Computed values

## PdNiGe(10-10) surface in P-62m, hexagonal, 21.5 Å film
DFT-r2SCAN results
mean distance to the nearest neighbour: 2.404 Å
distance between the film's outermost nuclei: 20.14 Å
shortest distance between two atoms: 2.319 Å

## ScTi5Co6(001) surface in Immm, orthorhombic, 18.9 Å film
DFT-PBEsol results
surface energy: 2.2 J/m2

## Ga2Al3As3Sb2 in Imm2, orthorhombic, Al_Ga^× center (next to 4 As), 30-atom cell, from the pure elements
rev-vdW-DF2 results
remark: doubtful: it includes the strain energy of another functional's geometry
formation energy: -0.4 eV

## BaSrIn, (110)-oriented film, about 14 Å thick, with Ca for the outermost Ba
DFT-PBEsol results
density of states within about 0.2 eV of the Fermi level: 1.411 states/eV per atom

## SrCuGe in I41md
DFT-HSE06 results
calculated band gap: 0.0 eV

## Nb2MoVS8 in Imm2, orthorhombic, P_S center (site 1 of 4), 1 in 16
r²SCAN+D3(BJ) results
density of states within about 0.4 eV of the Fermi level: 0.585 states/eV per atom

## FeCoPt2(010) surface in Cm, monoclinic, 4.0 Å film
DFT-HSE06 results
remark: doubtful: it includes the strain energy of another functional's geometry
surface energy: 1.9 J/m2

## Ti3Mn8Ga in P3m1, trigonal
DFT-PBEsol results
density of states within about 0.4 eV of the Fermi level: 1.121 states/eV per atom

## CaPd2Zn2 in I4/mmm, (100) surface, 6.1 Å film
DFT-HSE06 results
remark: doubtful
density of states within about 0.2 eV of the Fermi level: 0.285 states/eV per atom

## CrPt6In in P4/mmm, tetragonal, Cu_Cr center, 1 in 4
MACE-MPA-0 (machine-learned potential) results
substitution energy: 0.5 eV

## In2Ga3PSb4 in Cm
DFT-HSE06 results
calculated gap between filled and empty levels: 0.025 eV

## Pb2CdSeTe2 in P3m1, trigonal
WC results
remark: doubtful: the gap is so narrow that the bands may be inverted
hole mass (harmonic mean over directions): 0.747 m_e